Calculated properties

[HSE06 on r2SCAN geometries] low-density non-crystalline InGaZnO4 (mass density 5.24 g/cm³), Zn atom (bonded to 4 O; 3.24 Å from the defect) at an O vacancy holding one H (charge +1; as H on metal; the missing O was bonded to 1 In, 1 Ga and 1 Zn; nearest metals Ga at 1.5 Å, Zn at 2.4 Å, In at 3.3 Å, Zn at 3.4 Å and Zn at 3.4 Å) (remark: such values missed their lab check; a learned potential made the glass): quadrupole coupling C_Q of ⁶⁷Zn = 28.5 MHz